DFT results

At the SevenNet-l3i5 (machine-learned potential) level, the LaRhSn (10-10) surface [P-62m] (12.8 Å thick layer) shows a surface energy of 0.7 J/m².

At the DFT (PBEsol) level, the (11-20) surface of Zn5SSe3Te [R3m] (6.0 Å film) shows a surface energy of 0.4 J/m².

According to CHGNet 0.3.0 (machine-learned potential), the RhRuTi₂ (110) surface [Fm-3m] (6.5 Å thick layer) has a surface energy of 0.9 J/m².

According to r2SCAN+D3(BJ), the (010) surface of InAl2Sb3 [Cc] (20.0 Å film) has a surface energy of 0.7 J/m².

At the WC level, the Pd₂Pt₈Rh (100) surface [C2/m] (13.6 Å thick layer) (remark: doubtful: it includes the strain energy of another functional's geometry) shows a surface energy of 2.3 J/m².

According to r2SCAN+SOC, the Ag₂MgPt₅ (100) surface [I4/mmm] (7.9 Å thick layer) (remark: doubtful: it includes the strain energy of another functional's geometry) has a surface energy of 1.7 J/m².

According to DFT-LDA, the La₂S₂ScTe₂ (100) surface [I4/mmm] (4.8 Å thick layer) (remark: doubtful: it includes the strain energy of another functional's geometry) has a surface energy of 0.6 J/m².

At the MACE-MPA-0 (machine-learned potential) level, the (010) surface of NiCu5Al6 [Cmmm] (12.3 Å film) shows a surface energy of 0.9 J/m².

At the HSE06 hybrid DFT level, the Au₃Cu₂In (010) surface [Cmmm] (6.5 Å thick layer) (remark: doubtful: it includes the strain energy of another functional's geometry) shows a surface energy of 0.7 J/m².

According to MACE-MPA-0 (machine-learned potential), the AlAu (0001) surface [P6₃/mcm] (4.8 Å thick layer) has a surface energy of 0.7 J/m².

At the HSE06 hybrid DFT level, the (100) surface of MgLu2Ge2 [P4/mbm] (7.1 Å film) (remark: doubtful: it includes the strain energy of another functional's geometry) shows a surface energy of 1.5 J/m².

At the DFT (PBEsol) level, the Ag₇Cu₃ (110) surface [P4mm] (8.0 Å thick layer) shows a surface energy of 1.2 J/m².

According to HISS+SOC, the SSe₂Zn₃ (100) surface [I-4m2] (5.9 Å thick layer) (remark: doubtful: it includes the strain energy of another functional's geometry) has a surface energy of 0.5 J/m².

At the r2SCAN meta-GGA level, the Ca₂Ni (001) surface [Cmcm] (11.9 Å thick layer) shows a surface energy of 0.7 J/m².

According to PET-OMat-S (machine-learned potential), the Cu₂Pt (110) surface [I4₁/amd] (7.8 Å thick layer) has a surface energy of 1.8 J/m².

At the DFT (PBEsol) level, the Al₃As₂In₂P₃ (010) surface [Cm] (6.1 Å thick layer) shows a surface energy of 0.8 J/m².

At the r2SCAN meta-GGA level, the Sc₂SeSi (001) surface [Cmcm] (7.4 Å thick layer) shows a surface energy of 1.3 J/m².

According to HSE03, the AuLaSn (11-20) surface [P6₃mc] (4.8 Å thick layer) (remark: doubtful: it includes the strain energy of another functional's geometry) has a surface energy of 1.1 J/m².

According to SevenNet-l3i5+D3(BJ) (machine-learned potential), the LuO₃Sc (11-20) surface [P6₃/mmc] (3.5 Å thick layer) has a surface energy of 1.3 J/m².

At the DFT-LDA level, the (100) surface of Mg3Ir2Cu [Cmmm] (8.6 Å film) (remark: doubtful: it includes the strain energy of another functional's geometry) shows a surface energy of 1.8 J/m².

According to PET-OMat-S+D3(BJ) (machine-learned potential), the (100) surface of In3Ga2P5 [C2] (18.0 Å film) has a surface energy of 1.2 J/m².

According to PET-MAD-S 1.6 (machine-learned potential), the (100) surface of Ta2Mo9 [P-1] (15.5 Å film) has a surface energy of 3.3 J/m².

According to LAK, the BrMgSbSe₂ (110) surface [C2/m] (11.3 Å thick layer) (remark: doubtful: it includes the strain energy of another functional's geometry) has a surface energy of 0.2 J/m².

According to DFT (PBEsol), the Au₃Sb₂ (010) surface [Pbam] (4.2 Å thick layer) has a surface energy of 0.4 J/m².

At the PET-MAD-S 1.6 (machine-learned potential) level, the GaI₅Na₄ (100) surface [C2/m] (13.1 Å thick layer) shows a surface energy of 0.3 J/m².

At the r2SCAN meta-GGA level, the AlHf₈ (001) surface [I4/mmm] (4.3 Å thick layer) shows a surface energy of 1.7 J/m².

According to PET-OMat-S (machine-learned potential), the Nb₄S₂Se₂Ta (001) surface [C2/m] (13.9 Å thick layer) has a surface energy of 0.5 J/m².

At the MACE-MPA-0 (machine-learned potential) level, the Ag₃Al₂Au₈ (010) surface [Cmmm] (14.9 Å thick layer) shows a surface energy of 0.9 J/m².

According to HISS, the AlPSZn (11-20) surface [R3m] (5.7 Å thick layer) (remark: doubtful: it includes the strain energy of another functional's geometry) has a surface energy of 0.9 J/m².

According to DFT-LDA, the (110) surface of Sr2MgZn [P4/mmm] (13.7 Å film) (remark: doubtful: it includes the strain energy of another functional's geometry) has a surface energy of 0.6 J/m².

According to MS0, the Ag₉Cu (110) surface [P4/mmm] (8.1 Å thick layer) (remark: doubtful: it includes the strain energy of another functional's geometry) has a surface energy of 1.0 J/m².

At the HSE06 hybrid DFT level, the (110) surface of NiCu4 [I4/m] (7.9 Å film) (remark: doubtful: it includes the strain energy of another functional's geometry) shows a surface energy of 1.6 J/m².